{"formula": "Ba3InN", "sg": "P-1", "xc": "r²SCAN+rVV10", "plasma energy [eV]": 0.79, "Fermi velocity vF (rms) [×10⁵ m/s]": 1.67, "electrical resistivity times electron MFP [×10⁻¹⁶ Ω m²]": 144, "plasma frequency along the direction where it is lowest [eV]": 0.47, "largest principal value of ωp [eV]": 1.15, "product of resistivity and electron mean free path along the most favourable axis [×10⁻¹⁶ Ω m²]": 72.2}
{"formula": "monoclinic Ba4Rh", "sg": "P2/m", "xc": "r²SCAN+rVV10", "plasma energy [eV]": 2.63, "Fermi velocity vF (rms) [×10⁵ m/s]": 4.15, "electrical resistivity times electron MFP [×10⁻¹⁶ Ω m²]": 30.6, "plasma frequency along the direction where it is lowest [eV]": 2.43, "largest principal value of ωp [eV]": 2.77, "product of resistivity and electron mean free path along the most favourable axis [×10⁻¹⁶ Ω m²]": 28.0}
{"formula": "tetragonal AgBa2Sr", "sg": "P4mm", "xc": "r2SCAN meta-GGA", "plasma energy [eV]": 2.31, "Fermi velocity vF (rms) [×10⁵ m/s]": 4.26, "electrical resistivity times electron MFP [×10⁻¹⁶ Ω m²]": 40.9, "plasma frequency along the direction where it is lowest [eV]": 1.36, "largest principal value of ωp [eV]": 2.66, "product of resistivity and electron mean free path along the most favourable axis [×10⁻¹⁶ Ω m²]": 30.9}
{"formula": "monoclinic CaMg2Sr6", "sg": "C2/m", "xc": "r2SCAN meta-GGA", "plasma energy [eV]": 1.95, "Fermi velocity vF (rms) [×10⁵ m/s]": 2.63, "electrical resistivity times electron MFP [×10⁻¹⁶ Ω m²]": 37.3, "plasma frequency along the direction where it is lowest [eV]": 1.63, "largest principal value of ωp [eV]": 2.23, "product of resistivity and electron mean free path along the most favourable axis [×10⁻¹⁶ Ω m²]": 29.8}
{"formula": "tetragonal AlCoTi2", "sg": "I4/mmm", "xc": "r2SCAN meta-GGA", "plasma energy [eV]": 2.29, "Fermi velocity vF (rms) [×10⁵ m/s]": 2.11, "electrical resistivity times electron MFP [×10⁻¹⁶ Ω m²]": 21.8, "plasma frequency along the direction where it is lowest [eV]": 1.87, "largest principal value of ωp [eV]": 2.47, "product of resistivity and electron mean free path along the most favourable axis [×10⁻¹⁶ Ω m²]": 18.8}
{"formula": "Ba4Pt2Zn3", "sg": "C2/m", "xc": "r2SCAN meta-GGA", "plasma energy [eV]": 2.01, "Fermi velocity vF (rms) [×10⁵ m/s]": 2.80, "electrical resistivity times electron MFP [×10⁻¹⁶ Ω m²]": 36.5, "plasma frequency along the direction where it is lowest [eV]": 1.36, "largest principal value of ωp [eV]": 2.52, "product of resistivity and electron mean free path along the most favourable axis [×10⁻¹⁶ Ω m²]": 25.3}
{"formula": "Ca4RhSn", "sg": "C2/c", "xc": "r2SCAN meta-GGA", "plasma energy [eV]": 1.55, "Fermi velocity vF (rms) [×10⁵ m/s]": 2.68, "electrical resistivity times electron MFP [×10⁻¹⁶ Ω m²]": 60.8, "plasma frequency along the direction where it is lowest [eV]": 1.25, "largest principal value of ωp [eV]": 1.90, "product of resistivity and electron mean free path along the most favourable axis [×10⁻¹⁶ Ω m²]": 47.3}
{"formula": "monoclinic Ni6TiZr5", "sg": "C2/m", "xc": "r2SCAN meta-GGA", "plasma energy [eV]": 2.73, "Fermi velocity vF (rms) [×10⁵ m/s]": 2.47, "electrical resistivity times electron MFP [×10⁻¹⁶ Ω m²]": 18.2, "plasma frequency along the direction where it is lowest [eV]": 2.19, "largest principal value of ωp [eV]": 3.00, "product of resistivity and electron mean free path along the most favourable axis [×10⁻¹⁶ Ω m²]": 15.2}
{"formula": "orthorhombic BiCoLa3", "sg": "Cmmm", "xc": "r²SCAN+rVV10", "plasma energy [eV]": 2.10, "Fermi velocity vF (rms) [×10⁵ m/s]": 2.54, "electrical resistivity times electron MFP [×10⁻¹⁶ Ω m²]": 31.4, "plasma frequency along the direction where it is lowest [eV]": 1.36, "largest principal value of ωp [eV]": 2.74, "product of resistivity and electron mean free path along the most favourable axis [×10⁻¹⁶ Ω m²]": 21.0}
{"formula": "LaNb4S8", "sg": "C2/m", "xc": "r2SCAN meta-GGA", "plasma energy [eV]": 0.53, "Fermi velocity vF (rms) [×10⁵ m/s]": 1.28, "electrical resistivity times electron MFP [×10⁻¹⁶ Ω m²]": 283, "plasma frequency along the direction where it is lowest [eV]": 0.14, "largest principal value of ωp [eV]": 0.65, "product of resistivity and electron mean free path along the most favourable axis [×10⁻¹⁶ Ω m²]": 170}
{"formula": "Ca5In2N4", "sg": "Cmce", "xc": "r2SCAN meta-GGA", "plasma energy [eV]": 2.20, "Fermi velocity vF (rms) [×10⁵ m/s]": 4.57, "electrical resistivity times electron MFP [×10⁻¹⁶ Ω m²]": 54.8, "plasma frequency along the direction where it is lowest [eV]": 0.23, "largest principal value of ωp [eV]": 3.75, "product of resistivity and electron mean free path along the most favourable axis [×10⁻¹⁶ Ω m²]": 18.8}
{"formula": "tetragonal BiHf2", "sg": "I4/mmm", "xc": "r2SCAN meta-GGA", "plasma energy [eV]": 3.18, "Fermi velocity vF (rms) [×10⁵ m/s]": 3.86, "electrical resistivity times electron MFP [×10⁻¹⁶ Ω m²]": 20.8, "plasma frequency along the direction where it is lowest [eV]": 2.91, "largest principal value of ωp [eV]": 3.66, "product of resistivity and electron mean free path along the most favourable axis [×10⁻¹⁶ Ω m²]": 17.0}
{"formula": "orthorhombic NiPd2", "sg": "Immm", "xc": "r2SCAN meta-GGA", "plasma energy [eV]": 5.85, "Fermi velocity vF (rms) [×10⁵ m/s]": 4.80, "electrical resistivity times electron MFP [×10⁻¹⁶ Ω m²]": 8.76, "plasma frequency along the direction where it is lowest [eV]": 5.44, "largest principal value of ωp [eV]": 6.47, "product of resistivity and electron mean free path along the most favourable axis [×10⁻¹⁶ Ω m²]": 6.93}
{"formula": "monoclinic GeRhSr4", "sg": "C2/c", "xc": "r2SCAN meta-GGA", "plasma energy [eV]": 1.38, "Fermi velocity vF (rms) [×10⁵ m/s]": 3.00, "electrical resistivity times electron MFP [×10⁻¹⁶ Ω m²]": 88.4, "plasma frequency along the direction where it is lowest [eV]": 0.78, "largest principal value of ωp [eV]": 1.91, "product of resistivity and electron mean free path along the most favourable axis [×10⁻¹⁶ Ω m²]": 55.0}
{"formula": "LaSn", "sg": "Cmcm", "xc": "r2SCAN meta-GGA", "plasma energy [eV]": 2.51, "electrical resistivity times electron MFP [×10⁻¹⁶ Ω m²]": 30.6, "plasma frequency along the direction where it is lowest [eV]": 1.99, "largest principal value of ωp [eV]": 3.18, "product of resistivity and electron mean free path along the most favourable axis [×10⁻¹⁶ Ω m²]": 20.3}
{"formula": "Ba2NiRuSi2", "sg": "P-4m2", "xc": "r²SCAN+rVV10", "plasma energy [eV]": 2.26, "Fermi velocity vF (rms) [×10⁵ m/s]": 3.36, "electrical resistivity times electron MFP [×10⁻¹⁶ Ω m²]": 33.8, "plasma frequency along the direction where it is lowest [eV]": 1.29, "largest principal value of ωp [eV]": 2.61, "product of resistivity and electron mean free path along the most favourable axis [×10⁻¹⁶ Ω m²]": 25.9}